First-principles data

| formula | space group | system | theory | remark | result |
|---|---|---|---|---|---|
| KBa2BiO5 | #71 | biaxially strained by -1.5% in the (010) plane, cell otherwise fixed | LDA | doubtful | hole effective mass mh* harmonically averaged over directions 1.682 m_0 |
| Ca3LuNP2 | #71 | - | MACE-MPA-0+D3(BJ) (machine-learned potential) | without LO-TO splitting | highest Γ-point phonon frequency 516 cm^-1 |
| tin disulfide | - | nanosheet, biaxial strain ε∥ = +3% | PBEsol | - | E_vac − E_VBM 6.96 eV |
| Zn2CdHg2Se2Te3 | #1 | 46% unlike-species pairs, Cm ordering | r2SCAN0 | - | calculated VBM–CBM gap 1.76 eV |
| ScSiO | #166 | same cell size and shape as YSiO | PBEsol | - | energy at which optical absorption first reaches 10 per micrometre 1.232 eV; R(589 nm) 40.60 %; n at 589 nm 4.075; optical extinction coefficient at a wavelength of 589 nm 1.298; n at 193 nm 1.479; optical extinction coefficient at a wavelength of 193 nm 2.154 |
| Y2W | #139 | - | HSE06 | - | volume 26.6 Å³ per atom |
| NaInHfF6 | #149 | - | HSE06 | - | calculated smallest direct gap 5.193 eV |
| SrPtO3 | #194 | - | PBEsol | - | heat of formation -1.52 eV atom⁻¹ |